We ran mBJ on Cs2AgInCl6 double perovskite [Fm-3m] (+2% uniaxial strain along [111], other dimensions held) (remark: doubtful) and found that its hole mass (harmonic mean over directions) is 0.967 m_e.
We ran DFT (PBEsol) on Rb2HgF4 [I4/mmm, tetragonal] (at 1.5 GPa) and found that its hole mass (harmonic mean over directions) is 0.798 m_e.
When SnGe3Se4 [Pm, monoclinic] (+2.25% shear strain between [010] and [001]) is calculated with DFT-LDA, the hole mass (harmonic mean over directions) is 0.348 m_e, the energy relative to the unstrained cell is 0.491 meV/atom and the shear stress is 0.308 GPa.
When BaCaF2Cl2 [R-3m] (at 1 GPa) is calculated with DFT (PBE), the hole mass (harmonic mean over directions) is 4.088 m_e.
When InGa3N4 [Pm, monoclinic] (+1% uniaxial strain along [010]) is calculated with DFT (PBE), the hole mass (harmonic mean over directions) is 0.299 m_e, the energy relative to the unstrained cell is 0.886 meV/atom and the uniaxial stress, positive in tension is 2.250 GPa.
We ran revPBE on LaYAl2O6 [R32, rhombohedral] (-1.2% uniaxial strain along [0001]) and found that its hole mass (harmonic mean over directions) is 0.985 m_e.
We ran DFT (PBE) on Ca2ZrSnO6 [Pmm2, orthorhombic] (remark: doubtful) and found that its hole mass (harmonic mean over directions) is 1.701 m_e.
When Pb2ZrSnO6 [P4/mmm] (at 16 GPa) is calculated with r2SCAN meta-GGA, the hole mass (harmonic mean over directions) is 0.481 m_e.